* orthorhombic AgInBi(010) surface (space group Imm2), 8.4 Å thick layer: GGA-PBEsol mean distance to the nearest neighbour 2.939 Å, distance between the film's outermost nuclei 7.784 Å, shortest distance between two atoms 2.880 Å
* tetragonal SiO2(110) surface (space group I-4), 6.3 Å thick layer: GGA-PBE mean distance to the nearest neighbour 1.589 Å, distance between the film's outermost nuclei 5.825 Å, shortest distance between two atoms 1.526 Å
* Ru3Pt (space group Pm-3m), (111) surface, 6.6 Å film: GGA-PBEsol mean distance to the nearest neighbour 2.595 Å, distance between the film's outermost nuclei 4.257 Å, shortest distance between two atoms 2.560 Å
* orthorhombic CsCNO(010) surface (space group Pnma), 9.6 Å thick layer: GGA-PBEsol mean distance to the nearest neighbour 1.675 Å, distance between the film's outermost nuclei 7.237 Å, shortest distance between two atoms 1.200 Å
* Ga2AlAs3 (space group Cm), (010) surface, 6.0 Å film: GGA-PBEsol mean distance to the nearest neighbour 2.455 Å, distance between the film's outermost nuclei 4.506 Å, shortest distance between two atoms 2.442 Å
* β-MnO2(100) surface, 11.1 Å thick layer: GGA-PBE (remark: not the ground state) mean distance to the nearest neighbour 1.864 Å, distance between the film's outermost nuclei 10.76 Å, shortest distance between two atoms 1.825 Å
* monoclinic Mn2V2O7(110) surface (space group C2/m), 10.0 Å thick layer: GGA-PBEsol mean distance to the nearest neighbour 1.782 Å, distance between the film's outermost nuclei 9.239 Å, shortest distance between two atoms 1.712 Å
* TiTaC (space group Imma), (110) surface, 6.5 Å film: GGA-PBEsol mean distance to the nearest neighbour 2.092 Å, distance between the film's outermost nuclei 4.571 Å, shortest distance between two atoms 2.060 Å
* trigonal ordered Ga0.5Al0.5Sb(11-20) surface (space group P3m1), 4.4 Å thick layer: GGA-PBE mean distance to the nearest neighbour 2.642 Å, distance between the film's outermost nuclei 2.768 Å, shortest distance between two atoms 2.635 Å
* Ge2BiSb3Te8 (space group Pm), sheet, 1 layer: rev-vdW-DF2 mean distance to the nearest neighbour 2.974 Å, height between the outermost atoms 11.24 Å, lattice constant a 4.255 Å, lattice constant b 7.369 Å
* Ta2NbN3 (space group Ima2), (010) surface, 13.4 Å film: DFT-LDA mean distance to the nearest neighbour 2.032 Å, distance between the film's outermost nuclei 12.36 Å, shortest distance between two atoms 1.962 Å
* hexagonal NiTe(11-20) surface, 7.9 Å thick layer: GGA-PBEsol mean distance to the nearest neighbour 2.508 Å, distance between the film's outermost nuclei 6.058 Å, shortest distance between two atoms 2.469 Å
* ScGaO3 (space group C2/m), (100) surface, 18.8 Å film: GGA-PBEsol mean distance to the nearest neighbour 1.886 Å, distance between the film's outermost nuclei 16.65 Å, shortest distance between two atoms 1.823 Å
* orthorhombic CoFe(010) surface (space group Cmmm), 10.0 Å thick layer: GGA-PBEsol mean distance to the nearest neighbour 2.384 Å, distance between the film's outermost nuclei 8.046 Å, shortest distance between two atoms 2.344 Å
* orthorhombic RuVO4(100) surface (space group Cmmm), 13.0 Å thick layer: GGA-PBEsol mean distance to the nearest neighbour 1.883 Å, distance between the film's outermost nuclei 12.27 Å, shortest distance between two atoms 1.774 Å
* orthorhombic TiVSi4(110) surface (space group F222), 8.1 Å thick layer: GGA-PBE mean distance to the nearest neighbour 2.475 Å, distance between the film's outermost nuclei 7.122 Å, shortest distance between two atoms 2.423 Å
* MoAsI (space group R3m), sheet, 5 layers: PBE+D3(BJ) mean distance to the nearest neighbour 2.625 Å, height between the outermost atoms 29.08 Å, mean spacing of the layers 6.370 Å
* monoclinic In3NPAs(010) surface (space group Cm), 4.0 Å thick layer: r²SCAN mean distance to the nearest neighbour 2.232 Å, distance between the film's outermost nuclei 3.252 Å, shortest distance between two atoms 2.067 Å
* Al4TeSeO2, nanosheet: r²SCAN mean distance to the nearest neighbour 2.017 Å, height between the outermost atoms 5.504 Å, lattice constant a 3.454 Å, lattice constant b 5.642 Å, mean distance from O to its 3 nearest neighbours 1.887 Å
* orthorhombic ordered NbAs0.5P0.5(010) surface (space group Imm2), 6.9 Å thick layer: GGA-PBE mean distance to the nearest neighbour 2.514 Å, distance between the film's outermost nuclei 5.604 Å, shortest distance between two atoms 2.469 Å
* monoclinic HfCoNiSi2(010) surface (space group C2/m), 5.5 Å thick layer: r²SCAN mean distance to the nearest neighbour 2.305 Å, distance between the film's outermost nuclei 4.134 Å, shortest distance between two atoms 2.149 Å
* orthorhombic ScVSi2(010) surface (space group Pmc2_1), 5.0 Å thick layer: GGA-PBEsol mean distance to the nearest neighbour 2.473 Å, distance between the film's outermost nuclei 4.205 Å, shortest distance between two atoms 2.380 Å
* wurtzite ZnSe (space group P63mc), (10-10) surface, 13.8 Å film: r²SCAN mean distance to the nearest neighbour 2.410 Å, distance between the film's outermost nuclei 11.92 Å, shortest distance between two atoms 2.326 Å
* rhombohedral Hf2PtNiSn2(11-20) surface (space group R3m), 6.6 Å thick layer: GGA-PBEsol mean distance to the nearest neighbour 2.591 Å, distance between the film's outermost nuclei 4.852 Å, shortest distance between two atoms 2.519 Å
* MoCrSi2 (space group P21), (001) surface, 4.7 Å film: r²SCAN mean distance to the nearest neighbour 2.334 Å, distance between the film's outermost nuclei 3.042 Å, shortest distance between two atoms 2.242 Å
* trigonal BAlAsSb(11-20) surface (space group P3m1), 7.5 Å thick layer: GGA-PBEsol mean distance to the nearest neighbour 2.245 Å, distance between the film's outermost nuclei 7.033 Å, shortest distance between two atoms 2.052 Å
* orthorhombic ordered InTe0.5S0.5(100) surface (space group Pmn2_1), 4.2 Å thick layer: GGA-PBEsol mean distance to the nearest neighbour 2.653 Å, distance between the film's outermost nuclei 3.571 Å, shortest distance between two atoms 2.487 Å
* beta-HgS (space group F-43m), (110) surface, 10.4 Å film: GGA-PBEsol mean distance to the nearest neighbour 2.499 Å, distance between the film's outermost nuclei 8.650 Å, shortest distance between two atoms 2.468 Å
* face-centered cubic Mg(001) surface, 11.3 Å thick layer: GGA-PBE mean distance to the nearest neighbour 3.147 Å, distance between the film's outermost nuclei 8.772 Å, shortest distance between two atoms 3.144 Å
* ZrC, (110)-oriented slab, ~8 Å thick, outermost Zr replaced by Ti: GGA-PBEsol mean distance to the nearest neighbour 2.184 Å, height between the outermost atoms 6.341 Å, distance from a replaced site to the nearest atom of the rest of the film 2.071 Å
* rhombohedral SnHfO3 (space group R-3), nanosheet, number of layers: 1: rev-vdW-DF2 mean distance to the nearest neighbour 2.101 Å, height between the outermost atoms 4.425 Å, lattice constant a 5.402 Å
* trigonal CoCuGa3(11-20) surface (space group P3m1), 6.2 Å thick layer: GGA-PBE mean distance to the nearest neighbour 2.439 Å, distance between the film's outermost nuclei 4.339 Å, shortest distance between two atoms 2.359 Å